Relaxed structures from a DFT study of a kink in the step along [010] on the (100) surface of TiN (Fm-3m); unreconstructed, from the vicinal (13 -1 3) surface with kinks 6.3 Å apart and terraces 9.1 Å wide

They can include metastable forms, forms that only their symmetry keeps from distorting, and reference structures, such as a clean host or a free molecule. Many lattices were held, and may come from another functional.

A slab (38 N and 39 Ti atoms), relaxed in PBEsol:
77
Lattice="6.658 0 0 0.6658 8.9078 0 0 0 24" pbc="T T F"
Ti 4.523 2.415 6.149
N 2.673 2.936 6.157
N 5.345 4.121 6.408
Ti 0.782 3.555 6.483
Ti 3.341 4.797 6.831
N 1.334 5.406 6.795
Ti 5.991 5.999 7.115
N 4.005 6.695 7.08
Ti 1.996 7.263 7.428
N 6.666 7.934 7.398
N 1.99 0.297 7.712
Ti 4.642 8.506 7.701
Ti 6.687 0.866 7.937
N 4.656 1.618 7.953
Ti 2.628 2.198 8.179
N 0.663 2.914 8.333
Ti 5.323 3.553 8.55
N 3.329 4.223 8.71
Ti 1.342 4.854 8.907
N 5.995 5.512 9.021
Ti 4 6.162 9.235
N 1.996 6.808 9.348
Ti 6.658 7.465 9.524
N 4.662 8.106 9.636
Ti 2.665 8.753 9.824
N 6.654 0.492 9.935
Ti 4.652 1.161 10.044
N 2.661 1.779 10.263
Ti 0.672 2.426 10.364
N 5.331 3.075 10.592
Ti 3.331 3.73 10.716
N 1.332 4.365 10.929
Ti 5.993 5.03 11.035
N 3.992 5.664 11.25
Ti 1.993 6.331 11.362
N 6.656 6.961 11.563
Ti 4.659 7.622 11.668
N 2.663 8.255 11.877
Ti 0 0 12
N 4.661 0.653 12.123
Ti 2.665 1.286 12.332
N 0.668 1.947 12.437
Ti 5.331 2.577 12.638
N 3.331 3.244 12.75
Ti 1.33 3.878 12.965
N 5.992 4.543 13.071
Ti 3.993 5.178 13.284
N 1.993 5.832 13.408
Ti 6.652 6.482 13.636
N 4.662 7.129 13.737
Ti 2.672 7.747 13.956
N 0.669 8.416 14.065
Ti 4.659 0.155 14.176
N 2.662 0.802 14.364
Ti 0.665 1.442 14.476
N 5.328 2.1 14.652
Ti 3.324 2.746 14.765
N 1.328 3.396 14.979
Ti 5.982 4.054 15.093
N 3.994 4.685 15.29
Ti 2.001 5.354 15.45
N 6.661 5.994 15.667
Ti 4.695 6.71 15.821
N 2.668 7.29 16.047
Ti 0.636 8.042 16.063
Ti 2.682 0.402 16.299
N 5.334 8.611 16.288
N 0.658 0.974 16.602
Ti 5.328 1.645 16.572
N 3.319 2.213 16.92
Ti 1.333 2.909 16.885
N 5.99 3.502 17.205
Ti 3.983 4.111 17.169
Ti 6.542 5.352 17.517
N 1.979 4.786 17.592
N 4.65 5.972 17.843
Ti 2.801 6.493 17.851

A slab (39 N and 38 Ti atoms), relaxed in PBEsol:
77
Lattice="6.658 0 0 0.6658 8.9078 0 0 0 24" pbc="T T F"
N 4.482 2.386 6.06
Ti 2.689 3.078 6.319
N 0.712 3.593 6.328
Ti 5.429 4.054 6.592
N 3.317 4.828 6.648
N 5.985 6.05 6.937
Ti 1.299 5.454 6.986
N 2.001 7.343 7.241
Ti 4.013 6.649 7.275
Ti 6.651 7.929 7.581
N 4.657 8.584 7.571
Ti 4.672 1.585 7.812
Ti 1.973 0.244 7.869
N 6.655 0.946 7.882
N 2.663 2.289 8.149
Ti 0.633 2.845 8.311
N 5.326 3.559 8.494
Ti 3.339 4.236 8.737
N 1.329 4.874 8.861
Ti 5.995 5.517 9.057
N 4.005 6.182 9.187
Ti 2.01 6.821 9.378
N 6.656 7.467 9.497
Ti 4.664 8.138 9.68
N 2.661 8.769 9.793
Ti 6.64 0.506 9.99
N 4.655 1.145 10.086
Ti 2.667 1.814 10.218
N 0.67 2.434 10.41
Ti 5.337 3.068 10.522
N 3.333 3.725 10.762
Ti 1.326 4.386 10.878
N 5.991 5.013 11.084
Ti 3.992 5.668 11.192
N 1.995 6.312 11.412
Ti 6.653 6.973 11.515
N 4.66 7.609 11.719
Ti 2.667 8.265 11.8
N 0 0 12
Ti 4.656 0.643 12.2
N 2.664 1.299 12.281
Ti 0.671 1.934 12.485
N 5.329 2.595 12.588
Ti 3.332 3.24 12.808
N 1.333 3.895 12.916
Ti 5.998 4.522 13.122
N 3.991 5.183 13.238
Ti 1.987 5.84 13.478
N 6.654 6.474 13.59
Ti 4.656 7.094 13.782
N 2.668 7.763 13.914
Ti 0.683 8.401 14.01
N 4.663 0.139 14.207
Ti 2.66 0.769 14.32
N 0.668 1.441 14.503
Ti 5.314 2.087 14.622
N 3.318 2.725 14.813
Ti 1.329 3.391 14.943
N 5.995 4.034 15.139
Ti 3.985 4.671 15.263
N 1.998 5.349 15.506
Ti 6.691 6.063 15.689
N 4.661 6.619 15.851
N 0.668 7.962 16.118
Ti 5.351 8.664 16.131
Ti 2.652 7.323 16.188
N 2.666 0.324 16.429
Ti 0.673 0.979 16.419
Ti 3.311 2.259 16.725
N 5.323 1.564 16.759
Ti 6.025 3.453 17.014
N 1.339 2.858 17.063
N 4.007 4.08 17.352
Ti 1.895 4.853 17.408
N 6.612 5.315 17.672
Ti 4.635 5.83 17.681
N 2.842 6.521 17.94

A slab (29 N and 30 Ti atoms), relaxed in PBEsol:
59
Lattice="6.658 0 0 0.6658 8.9078 0 0 0 21.1" pbc="T T F"
Ti 6.523 8.244 6.105
N 4.67 8.771 6.122
Ti 2.108 0.487 6.443
N 6.677 1.053 6.367
Ti 4.679 1.715 6.786
N 2.662 2.334 6.761
Ti 0.659 2.913 7.072
N 5.338 3.616 7.057
Ti 3.326 4.179 7.382
N 1.338 4.852 7.383
Ti 5.981 5.443 7.647
N 3.985 6.127 7.7
Ti 2.021 6.715 7.884
N 6.653 7.447 7.937
Ti 4.633 8.047 8.119
N 2.654 8.745 8.31
Ti 6.639 0.481 8.481
N 4.659 1.14 8.697
Ti 2.674 1.77 8.849
N 0.669 2.429 9.01
Ti 5.339 3.075 9.197
N 3.329 3.73 9.291
Ti 1.337 4.372 9.501
N 5.994 5.033 9.572
Ti 3.992 5.681 9.816
N 1.993 6.334 9.861
Ti 6.647 7.008 9.996
N 4.66 7.625 10.196
Ti 2.661 8.265 10.346
N 0 0 10.55
Ti 4.663 0.642 10.754
N 2.664 1.283 10.904
Ti 0.677 1.9 11.104
N 5.331 2.573 11.239
Ti 3.331 3.227 11.284
N 1.33 3.875 11.528
Ti 5.987 4.536 11.599
N 3.995 5.177 11.809
Ti 1.985 5.833 11.903
N 6.655 6.479 12.09
Ti 4.65 7.138 12.251
N 2.664 7.768 12.403
Ti 0.685 8.427 12.619
N 4.67 0.163 12.79
Ti 2.69 0.861 12.981
N 0.67 1.461 13.163
Ti 5.303 2.193 13.216
N 3.339 2.78 13.4
Ti 1.343 3.464 13.453
N 5.986 4.056 13.717
Ti 3.998 4.729 13.718
N 1.985 5.292 14.043
Ti 6.665 5.995 14.028
N 4.662 6.574 14.339
Ti 2.645 7.192 14.314
N 0.647 7.855 14.733
Ti 5.216 8.421 14.657
N 2.654 0.136 14.978
Ti 0.801 0.663 14.995

A slab (30 N and 29 Ti atoms), relaxed in PBEsol:
59
Lattice="6.658 0 0 0.6658 8.9078 0 0 0 21.1" pbc="T T F"
N 6.48 8.21 6.033
N 2.039 0.506 6.306
Ti 4.687 8.905 6.288
Ti 0.097 0.982 6.56
N 4.644 1.747 6.615
Ti 2.623 2.366 6.948
N 0.657 2.973 6.882
Ti 5.348 3.564 7.236
N 3.329 4.262 7.22
Ti 1.326 4.839 7.537
N 5.988 5.501 7.548
Ti 3.969 6.083 7.834
Ti 6.67 7.419 7.782
N 1.999 6.775 7.869
N 4.66 8.108 8.134
Ti 2.629 8.682 8.268
N 6.654 0.473 8.479
Ti 4.665 1.14 8.694
N 2.66 1.782 8.842
Ti 0.671 2.429 8.989
N 5.338 3.098 9.129
Ti 3.337 3.72 9.361
N 1.331 4.39 9.436
Ti 6.003 5.055 9.681
N 3.99 5.693 9.732
Ti 1.969 6.349 9.983
N 6.656 6.989 10.024
Ti 4.685 7.648 10.207
N 2.666 8.26 10.356
Ti 0 0 10.55
N 4.658 0.647 10.744
Ti 2.639 1.259 10.893
N 0.668 1.919 11.076
Ti 5.355 2.559 11.117
N 3.334 3.215 11.368
Ti 1.32 3.852 11.419
N 5.992 4.517 11.664
Ti 3.987 5.188 11.739
N 1.986 5.809 11.971
Ti 6.653 6.479 12.111
N 4.663 7.126 12.258
Ti 2.659 7.768 12.406
N 0.67 8.435 12.621
Ti 4.695 0.226 12.832
N 2.663 0.8 12.966
N 5.325 2.132 13.231
Ti 0.654 1.489 13.318
Ti 3.354 2.825 13.266
N 1.336 3.407 13.552
Ti 5.998 4.069 13.563
N 3.995 4.645 13.88
Ti 1.976 5.344 13.864
N 6.667 5.935 14.218
Ti 4.701 6.542 14.152
N 2.68 7.161 14.485
Ti 7.226 7.926 14.54
Ti 2.637 0.003 14.812
N 5.284 8.401 14.794
N 0.844 0.698 15.067
